Sb-doped wurtzite AlN with Sb on 4.17% of cation sites, stress-free, Al46Sb2N48 SQS supercell, one configuration, monodomain by DFT-r2SCAN (remark: the same calculation in r2SCAN+rVV10 missed its lab check) => piezoelectric modulus d33 3.7 pm/V, piezoelectric modulus d31 -1.6 pm/V, piezoelectric modulus d15 -1.6 pm/V, film piezoelectric modulus d33,f under substrate clamping, along c 2.80 pm/V
Fe-substituted polar orthorhombic HfO2 with Fe on 12.5% of cation sites and 3.12% of the O sites vacant to compensate it, zero stress, single Hf28Fe4O62 SQS, single domain, axis 1 ∥ long axis, axis 3 ∥ P (fluorite reference) by DFT-r2SCAN (remark: not checked against measurements) => piezoelectric modulus d33 -1.8 pm/V, piezoelectric modulus d31 -4.6 pm/V, piezoelectric modulus d32 -1.7 pm/V, piezoelectric modulus d15 -3.3 pm/V, piezoelectric modulus d24 5.4 pm/V, film piezoelectric modulus d33,f under substrate clamping, along c -3.34 pm/V
polar Pca2₁ orthorhombic Hf0.75Zr0.25O2, zero stress, single Hf24Zr8O64 SQS, single domain, axis 1 ∥ long axis, axis 3 ∥ P (fluorite reference) by DFT (LDA) (remark: not checked against measurements) => piezoelectric modulus d33 -2.7 pm/V, piezoelectric modulus d31 -1.2 pm/V, piezoelectric modulus d32 -2.0 pm/V, piezoelectric modulus d15 -1.7 pm/V, piezoelectric modulus d24 7.7 pm/V, film piezoelectric modulus d33,f under substrate clamping, along c -3.89 pm/V
wurtzite-structure ZnO containing 16.7 at.% lithium and 16.7 at.% scandium relative to total cations, stress-free, Zn32Li8Sc8O48 SQS supercell, one configuration, monodomain by DFT (LDA) (remark: the same calculation in r2SCAN+rVV10 missed its lab check) => piezoelectric modulus d33 39.8 pm/V, piezoelectric modulus d31 -15.8 pm/V, piezoelectric modulus d15 -10.4 pm/V, film piezoelectric modulus d33,f under substrate clamping, along c 16.52 pm/V
hexagonal wurtzite AlN containing scandium on 25% of cation sites, arranged as whole columns along [0001], σ = 0, Al36Sc12N48 supercell, monodomain by DFT (LDA) => piezoelectric modulus d33 16.7 pm/V, piezoelectric modulus d31 -6.2 pm/V, piezoelectric modulus d15 -3.0 pm/V, film piezoelectric modulus d33,f under substrate clamping, along c 9.91 pm/V
wurtzite AlN with B on 16.7% of the cation sites, with the dopants confined to every second basal plane, stress-free, Al40B8N48 cell, single domain by DFT-r2SCAN (remark: the same calculation in r2SCAN+rVV10 missed its lab check) => piezoelectric modulus d33 4.6 pm/V, piezoelectric modulus d31 -1.8 pm/V, piezoelectric modulus d15 -1.4 pm/V, film piezoelectric modulus d33,f under substrate clamping, along c 3.66 pm/V
wurtzite Al0.75Sc0.25N with Y on 2.08% of the cation sites, stress-free, one quasi-random Al35Sc12YN48 cell, single domain by DFT-r2SCAN (remark: the same calculation in r2SCAN+rVV10 missed its lab check) => piezoelectric modulus d33 14.2 pm/V, piezoelectric modulus d31 -5.3 pm/V, piezoelectric modulus d15 -2.8 pm/V, film piezoelectric modulus d33,f under substrate clamping, along c 8.73 pm/V
Sr-substituted polar orthorhombic Hf0.25Zr0.75O2 with Sr on 3.12% of cation sites and 1.56% of the O sites vacant to compensate it, zero stress, single Zr24Hf7SrO63 SQS, single domain, axis 1 ∥ long axis, axis 3 ∥ P (fluorite reference) by DFT-HSE06 (remark: not checked against measurements) => piezoelectric modulus d33 -1.5 pm/V, piezoelectric modulus d31 -3.8 pm/V, piezoelectric modulus d32 -2.8 pm/V, piezoelectric modulus d15 -4.3 pm/V, piezoelectric modulus d24 6.2 pm/V, film piezoelectric modulus d33,f under substrate clamping, along c -3.40 pm/V
polar o-ZrO2 co-doped on the cation sublattice with In (6.25%) and Ta (6.25%), zero stress, single Zr28In2Ta2O64 SQS, single domain, axis 1 ∥ long axis, axis 3 ∥ P (fluorite reference) by DFT (LDA) (remark: not checked against measurements) => piezoelectric modulus d33 -3.4 pm/V, piezoelectric modulus d31 -1.8 pm/V, piezoelectric modulus d32 -2.4 pm/V, piezoelectric modulus d15 -2.2 pm/V, piezoelectric modulus d24 8.9 pm/V, film piezoelectric modulus d33,f under substrate clamping, along c -4.83 pm/V
Ga-doped wurtzite Al0.75Sc0.25N with Ga on 8.33% of cation sites, stress-free, Al32Sc12Ga4N48 SQS supercell, one configuration, monodomain by r2SCAN+rVV10 (remark: this method missed its lab check) => piezoelectric modulus d33 13.4 pm/V, piezoelectric modulus d31 -5.1 pm/V, piezoelectric modulus d15 -2.7 pm/V, film piezoelectric modulus d33,f under substrate clamping, along c 8.32 pm/V
polar o-Hf0.5Zr0.5O2 co-doped on the cation sublattice with Ga (6.25%) and Ta (6.25%), zero stress, single Hf14Zr14Ga2Ta2O64 SQS, single domain, axis 1 ∥ long axis, axis 3 ∥ P (fluorite reference) by r2SCAN+rVV10 (remark: not checked against measurements) => piezoelectric modulus d33 -2.2 pm/V, piezoelectric modulus d31 -5.3 pm/V, piezoelectric modulus d32 -2.3 pm/V, piezoelectric modulus d15 -4.3 pm/V, piezoelectric modulus d24 9.1 pm/V, film piezoelectric modulus d33,f under substrate clamping, along c -4.30 pm/V
w-AlN:(Ca,O) with Ca substituting 2.08% of cations and O substituting 2.08% of anions, stress-free, Al47CaN47O SQS supercell, one configuration, monodomain by r2SCAN+rVV10 (remark: this method missed its lab check) => piezoelectric modulus d33 5.6 pm/V, piezoelectric modulus d31 -2.3 pm/V, piezoelectric modulus d15 -2.8 pm/V, film piezoelectric modulus d33,f under substrate clamping, along c 4.23 pm/V
Y-substituted polar orthorhombic Hf0.5Zr0.5O2 with Y on 12.5% of cation sites and 3.12% of the O sites vacant to compensate it, zero stress, single Hf14Zr14Y4O62 SQS, single domain, axis 1 ∥ long axis, axis 3 ∥ P (fluorite reference) by DFT-PBEsol (remark: not checked against measurements; functionals disagree widely) => piezoelectric modulus d33 -1.2 pm/V, film piezoelectric modulus d33,f under substrate clamping, along c -1.41 pm/V
wurtzite-structure AlN containing 33.3 at.% zinc and 16.7 at.% tantalum relative to total cations, stress-free, Al24Zn16Ta8N48 SQS supercell, one configuration, monodomain by DFT (LDA) (remark: the same calculation in r2SCAN+rVV10 missed its lab check; linear only in small strains) => piezoelectric modulus d33 19.0 pm/V, piezoelectric modulus d31 -6.5 pm/V, piezoelectric modulus d15 -3.3 pm/V, film piezoelectric modulus d33,f under substrate clamping, along c 11.52 pm/V
wurtzite-structure GaN containing 25 at.% magnesium and 25 at.% tin relative to total cations, stress-free, Ga24Mg12Sn12N48 SQS supercell, one configuration, monodomain by DFT-PBEsol (remark: the same calculation in r2SCAN+rVV10 missed its lab check; the gap is narrow, which makes responses unsure) => piezoelectric modulus d33 6.3 pm/V, piezoelectric modulus d31 -2.9 pm/V, piezoelectric modulus d15 -5.2 pm/V, film piezoelectric modulus d33,f under substrate clamping, along c 4.40 pm/V
Lu-doped wurtzite Ga0.75Sc0.25N with Lu on 8.33% of cation sites, stress-free, Ga32Sc12Lu4N48 SQS supercell, one configuration, monodomain by r2SCAN+rVV10 (remark: this method missed its lab check) => piezoelectric modulus d33 14.3 pm/V, piezoelectric modulus d31 -5.5 pm/V, piezoelectric modulus d15 -3.5 pm/V, film piezoelectric modulus d33,f under substrate clamping, along c 8.36 pm/V
wurtzite-structure GaN containing 4.17 at.% strontium and 4.17 at.% titanium relative to total cations, stress-free, Ga44Sr2Ti2N48 SQS supercell, one configuration, monodomain by r2SCAN+rVV10 (remark: this method missed its lab check) => piezoelectric modulus d33 3.4 pm/V, piezoelectric modulus d31 -1.6 pm/V, piezoelectric modulus d15 -3.6 pm/V, film piezoelectric modulus d33,f under substrate clamping, along c 2.40 pm/V
Tb-substituted polar orthorhombic HfO2 with Tb on 12.5% of cation sites and 3.12% of the O sites vacant to compensate it, zero stress, single Hf28Tb4O62 SQS, single domain, axis 1 ∥ long axis, axis 3 ∥ P (fluorite reference) by DFT-HSE06 (remark: not checked against measurements) => piezoelectric modulus d33 -0.8 pm/V, piezoelectric modulus d31 -0.2 pm/V, piezoelectric modulus d32 -2.2 pm/V, piezoelectric modulus d15 1.5 pm/V, piezoelectric modulus d24 7.2 pm/V, film piezoelectric modulus d33,f under substrate clamping, along c -1.60 pm/V
wurtzite-structure GaN containing 16.7 at.% lithium and 16.7 at.% niobium relative to total cations, stress-free, Ga32Li8Nb8N48 SQS supercell, one configuration, monodomain by DFT-r2SCAN (remark: the same calculation in r2SCAN+rVV10 missed its lab check; the gap is narrow, which makes responses unsure) => piezoelectric modulus d33 6.6 pm/V, piezoelectric modulus d31 -2.5 pm/V, piezoelectric modulus d15 -2.5 pm/V, film piezoelectric modulus d33,f under substrate clamping, along c 4.53 pm/V
wurtzite-structure GaN containing 8.33 at.% beryllium and 8.33 at.% tin relative to total cations, stress-free, Ga40Be4Sn4N48 SQS supercell, one configuration, monodomain by r2SCAN+rVV10 (remark: this method missed its lab check) => piezoelectric modulus d33 2.9 pm/V, piezoelectric modulus d31 -1.5 pm/V, piezoelectric modulus d15 -3.2 pm/V, film piezoelectric modulus d33,f under substrate clamping, along c 2.15 pm/V
wurtzite ZnO with Li on 16.7% of the cation sites and Al on 16.7% of the cation sites, stress-free, one quasi-random Zn32Li8Al8O48 cell, single domain by DFT-r2SCAN (remark: the same calculation in r2SCAN+rVV10 missed its lab check) => piezoelectric modulus d33 12.1 pm/V, piezoelectric modulus d31 -5.6 pm/V, piezoelectric modulus d15 -11.1 pm/V, film piezoelectric modulus d33,f under substrate clamping, along c 6.83 pm/V
La-doped wurtzite Al0.67Sc0.33N with La on 16.7% of cation sites, stress-free, Al24Sc16La8N48 SQS supercell, one configuration, monodomain by DFT-HSE06 (remark: the same calculation in r2SCAN+rVV10 missed its lab check) => piezoelectric modulus d33 21.9 pm/V, piezoelectric modulus d31 -9.6 pm/V, piezoelectric modulus d15 -6.3 pm/V, film piezoelectric modulus d33,f under substrate clamping, along c 10.58 pm/V
wurtzite GaN:Mg (18.8% of cation sites) with compensating N vacancies (6.25% of N sites), stress-free, Ga39Mg9N45 SQS supercell, one configuration, monodomain by DFT-PBEsol (remark: the same calculation in r2SCAN+rVV10 missed its lab check) => piezoelectric modulus d33 4.6 pm/V, piezoelectric modulus d31 -2.2 pm/V, piezoelectric modulus d15 -4.6 pm/V, film piezoelectric modulus d33,f under substrate clamping, along c 3.29 pm/V
6.25 cat% Sr-doped polar orthorhombic ZrO2 (Pca21) with charge-compensating vacancies on 3.12% of the oxygen sites and dopants sequentially filling neighboring cation layers perpendicular to the c axis, at zero stress, Zr30Sr2O62 supercell without domain walls, tensor axes: 1 long axis, 3 along P (P = 0 in fluorite) by DFT (LDA) (remark: not checked against measurements; functionals disagree widely) => piezoelectric modulus d33 -2.2 pm/V, film piezoelectric modulus d33,f under substrate clamping, along c -3.37 pm/V